First-principles data

N diffusion along the Σ17 (530)[001] symmetric tilt grain boundary in bcc Mo
functional: DFT (r2SCAN)
remark: this method missed its lab check
E_segr vs the solute in its ground-state site in bulk Mo (<0 = bound): -1.95 eV